Calculated properties

formula & symmetry & method & result \\
\hline
SrLa12Co6 & Im-3 & r2SCAN & nearest neighbours (Co–Co) 2.30 Å; nearest neighbours (La–Co) 2.71 Å; nearest neighbours (Sr–La) 3.93 Å \\
Na2TlLaCl6 & R3 & r2SCAN+rVV10 & nearest neighbours (Na–Cl) 2.72 Å; nearest neighbours (La–Cl) 2.80 Å; nearest neighbours (Tl–Cl) 3.10 Å \\
RaZn2O3 & I4/mmm & r2SCAN & nearest neighbours (Zn–O) 1.98 Å; nearest neighbours (Ra–O) 2.82 Å \\
Ca3Ni4Cu2 & C2/m & r2SCAN & nearest neighbours (Ni–Cu) 2.38 Å; nearest neighbours (Ni–Ni) 2.40 Å; nearest neighbours (Ca–Ni) 2.67 Å \\
Y4Ga2Sn5 & P2/m & r2SCAN & nearest neighbours (Ga–Ga) 2.47 Å; nearest neighbours (Ga–Sn) 2.69 Å; nearest neighbours (Sn–Sn) 2.93 Å; nearest neighbours (Y–Ga) 3.11 Å \\
Y3Ru3Ga & Cmcm & r2SCAN & nearest neighbours (Ru–Ru) 2.45 Å; nearest neighbours (Ru–Ga) 2.60 Å; nearest neighbours (Y–Ru) 2.91 Å \\
Co5Ir & P-62m & r2SCAN & nearest neighbours (Co–Co) 2.50 Å; nearest neighbours (Co–Ir) 2.54 Å \\
Ca3Ag2Ga2 & Pbcm & r2SCAN & nearest neighbours (Ag–Ga) 2.64 Å; nearest neighbours (Ca–Ag) 3.10 Å; nearest neighbours (Ca–Ga) 3.12 Å \\